compound & space group & system & method & remark & result \\
\hline
adsorbed copper cluster of 4 atoms on single-layer WSe2 & - & lowest form found, unreacted with the surface & HSE06+D3(BJ)//r²SCAN+rVV10 & the same calculation in r2SCAN+rVV10 missed its lab check & binding energy per atom against isolated adatoms (positive if bound) 0.90 eV; binding energy per atom against free atoms (positive if bound) 1.95 eV; energy to split into adsorbed clusters of 2 and 2 atoms 1.45 eV \\
non-crystalline Si3N4 with areal densities of 4.3 F and 4.3 NH per square nanometre & - & reaction Mo(CO)6 → MoC6O6* (in which the surface's Si-N bond parts), 1.16 nm² cell, gas at 10 Pa & transition-state theory on ωB97M-V//r²SCAN+rVV10 & r2SCAN+rVV10 missed its lab check on sticking probabilities; its edge-sharing tetrahedra may be unusually reactive; one patch of a glass that a learned potential made; the slab has a lower form; with estimated vibrations & log10 of the net rate per site in s⁻¹, ignoring competing reactions (150 °C) -20.2; log10 of the net rate per site in s⁻¹, ignoring competing reactions (250 °C) -16.3; log10 of the net rate per site in s⁻¹, ignoring competing reactions (350 °C) -13.7; log10 of the net rate per site in s⁻¹, ignoring competing reactions (450 °C) -11.9 \\
the reaction AlBr2I* → AlBrI* + Br* on Al-terminated γ-TiAl(110) & - & - & RPBE//rev-vdW-DF2 & - & activation barrier from the adsorbed reactant 0.08 eV; energy of the transition state relative to the gas-phase reactant -1.20 eV \\
amorphous indium gallium zinc oxide with an atomic ratio of In:Ga:Zn = 4:2:3 & - & Ga atom (bonded to 4 O; 3.72 Å from the defect) at interstitial H (charge +1; as a hydroxyl; nearest metals Zn at 2.3 Å, Zn at 2.4 Å, In at 2.7 Å, In at 2.8 Å and Ga at 2.9 Å) & HSE06 on r²SCAN geometries & such values missed their lab check; a learned potential made the glass; the structure isn't a minimum in HSE06; includes a lasting rearrangement of the glass & quadrupole coupling C_Q of ⁷¹Ga -9.9 MHz \\
Si0.5Ge0.5(100) with OH on each dimer's Si and H on its Ge, on alternate sides of the row, with adsorbed H2O2 & - & coverage 0.82 per nm², reacted: split into O (on Si), OH (on Si) and OH2 (with OH from the surface, unbound), 1 O-O and 1 O-H bonds opened & ωB97M-V//r²SCAN+rVV10 & not checked against measurements; one random arrangement of the alloy; other products may be lower & reactive adsorption energy from the gas (negative if exothermic) -5.82 eV \\
gaseous Ni(iPr-amd)⁺ & - & triplet, cation of: (N,N'-diisopropylacetamidinato)nickel & r²SCAN-D4//ωB97X-D3(BJ) & the singlet is spin-contaminated, so the true gap is probably about twice this & electronic energy of the singlet relative to the triplet 0.38 eV \\
dissociation of NHNH* into NHN* and H* on N-terminated ε-TaN(10-11) & - & - & optB88-vdW//rev-vdW-DF2 & not checked against measurements & reaction energy (each species adsorbed separately) -0.39 eV \\
wurtzite Al0.75Sc0.25N with Mg on 8.33% of the cation sites and Hf on 8.33% of the cation sites & - & stress-free, one quasi-random Al28Sc12Hf4Mg4N48 cell, single domain & DFT (r2SCAN) & the same calculation in r2SCAN+rVV10 missed its lab check & piezoelectric constant d33 26.1 pm/V; piezoelectric constant d31 -9.4 pm/V; piezoelectric constant d15 -2.4 pm/V; piezoelectric constant d33,f of a clamped film (along c) 13.46 pm/V \\
indium arsenide & - & interstitial N atom (N_i) & DD-RSH-CAM & a lower state may be missing; this method missed its lab check on levels & zero phonon line (hole capture at charge 0) 0.36 eV \\
AlH2(Me-amd) on Ni(111) & - & Me-amd: N,N'-dimethylacetamidinate & rev-vdW-DF2 & this method missed its lab check; some starts fell apart, so it may be short-lived & adsorption energy (negative if bound) -2.13 eV; formation energy (against Al(s), CH4(g), NH3(g) and H2(g)) 1.98 eV \\
dried amorphous SiO2, with strained, exposed Si and 1.4 free OH per nm² & - & band of the symmetric C-H stretch of CH3 bonded to Si (3 modes per cell) at the reacting site after the step O-H* + SiMe3(NMe2) → O-SiMe3* + HNMe2, 1.5 nm² cell & r²SCAN+rVV10 & such values missed their lab check in r2SCAN+rVV10; one small patch, and a learned potential made the glass; the product may have lower forms & harmonic wavenumber of the band's lowest mode 3006 cm-1; harmonic wavenumber of the band's highest mode 3017 cm-1 \\
alpha-alumina & R-3c & substitutional Se on the O site (SeO), net spin 1 μB at charge +3 and 0 μB at charge +2, in a metastable form at charge +3 and +2 & HISS & one charge is never the lowest (negative U) & mass-weighted displacement ΔQ between the charge states (+3/+2) 8.65 amu^½ Å; largest displacement of an atom between the charge states (+3/+2) 0.96 Å \\
amorphous indium gallium zinc oxide with an atomic ratio of In:Ga:Zn = 5:1:3 & - & O atom (bonded to 2 In and 2 Zn at 1.94 to 2.26 Å), defect-free, quenched sample 4 & HSE06 on r²SCAN geometries & such values missed their lab check; a learned potential made the glass & quadrupole coupling C_Q of ¹⁷O -0.86 MHz \\
amorphous InGaZnO4 of low density (4.75 g/cm³) & - & Ga atom (bonded to 4 O at 1.80 to 1.89 Å), defect-free, quenched sample 3 & LAK on r²SCAN geometries & such values missed their lab check; a learned potential made the glass & quadrupole coupling C_Q of ⁷¹Ga 24.2 MHz \\
germanium & - & interstitial As atom (As_i), charge -1 & hybrid DFT (HSE06) & from a small supercell, whose images affect the defect strongly & distance from As to Ge (the 5th nearest Ge) 3.10 Å; stretching force constant between As and Ge (the 5th nearest Ge) 1.2 eV/Å²; distance from As to Ge (the 6th nearest Ge) 3.15 Å; stretching force constant between As and Ge (the 6th nearest Ge) 1.6 eV/Å²; distance from As to Ge (the 7th nearest Ge) 3.23 Å; stretching force constant between As and Ge (the 7th nearest Ge) 0.5 eV/Å² \\
amorphous indium gallium zinc oxide with an atomic ratio of In:Ga:Zn = 10:1:1 & - & O atom (bonded to 3 In and 1 Zn at 1.96 to 2.24 Å), defect-free, quenched sample 1 & r²SCAN with semicore states & such values missed their lab check; a learned potential made the glass & quadrupole coupling C_Q of ¹⁷O -1.69 MHz \\
V substituting for Mo in a free-standing 2H-MoS2 monolayer & - & - & hybrid DFT (HSE06) & such values missed their lab check & transition level above valence band (+1/0) -0.10 eV; transition level below conduction band (+1/0) 2.33 eV; transition level relative to the vacuum level (+1/0) -6.48 eV; transition level above valence band (0/-1) 0.77 eV; transition level below conduction band (0/-1) 1.46 eV; transition level relative to the vacuum level (0/-1) -5.61 eV \\
monoclinic hafnium oxide & - & oxygen divacancy (VO–VO), charge -3, spin 1/2, on the O site with 4 Hf at a mean 2.20 Å and the O site with 4 Hf at a mean 2.20 Å, about Ci symmetry, nucleus: O with 3 Hf at 2.03 to 2.12 Å, 5.14 Å from the atom with the most spin, mean of 2 alike & DD-PBE0 on HSE06 geometries & - & isotropic ¹⁷O hyperfine coupling a -2.69 MHz; axial ¹⁷O hyperfine coupling b (A∥ = a + 2b) -0.61 MHz; quadrupole coupling eQVzz/h of ¹⁷O -0.95 MHz; net spin on the atom (in its Voronoi cell) 0.005 electrons \\
GaN(0001) with 75% of the surface Ga atoms terminated by OH and 25% by H2O, after adsorption of 5.7 HCl/nm² & - & 1.05 nm² cell & HSE06//r²SCAN+rVV10 & a rebuilt layer, which a real surface needn't reach; the polar slab has an unscreened field; the starting surface has a lower form & shift of the vacuum level from the unmodified surface (against the potential deep in the slab) 0.72 eV \\
an O vacancy holding two H in amorphous In-Ga-Zn oxide (In:Ga:Zn = 3:1:2) & - & mean over sites & DD-PBE0 & a learned potential made the glass; not checked against measurements; in r2SCAN it would probably ionise first at some sites; a larger cell would probably lower r2SCAN's barrier at some sites & lowest single-hop barrier (charge 0, from two H on metals to one H on metal and a hydroxyl) 1.17 eV \\
polar orthorhombic (Pca21) HfO2 with Si on 6.25% of the cation sites & - & (001) film at -1% biaxial strain, one quasi-random Hf30Si2O64 cell & DFT-PBEsol & not checked against measurements & computed band gap (counting any defect levels) 4.3 eV \\
N_O in amorphous In-Zn oxide (In:Zn = 2:1) & - & at an O site originally bonded to Zn at 1.90 Å, In at 2.05 Å, In at 2.08 Å & hybrid DFT (HSE06) & a learned potential made the glass; not checked against measurements, and a related check on crystals missed; a single hole may be bound too weakly; one site in one model & transition level below conduction band (+1/0) 0.22 eV; transition level above valence band (+1/0) 1.72 eV \\
amorphous indium gallium zinc oxide with an atomic ratio of In:Ga:Zn = 1:3:2 & - & Ga atom (bonded to 4 O; 2.95 Å from the defect) at interstitial H (charge +1; as a hydroxyl; nearest metals Ga at 2.4 Å, Zn at 2.5 Å, Zn at 2.8 Å, Zn at 2.9 Å and Zn at 2.9 Å) & DFT (r2SCAN) & such values missed their lab check; a learned potential made the glass & quadrupole coupling C_Q of ⁷¹Ga 25.8 MHz; field-gradient asymmetry η 0.36 \\
gas-phase reaction TiH4 + HF → TiH3F + H2 & - & - & ωB97M(2)//PBE0-D3(BJ) & not checked against measurements & reaction enthalpy at 298 K -244.0 kJ/mol \\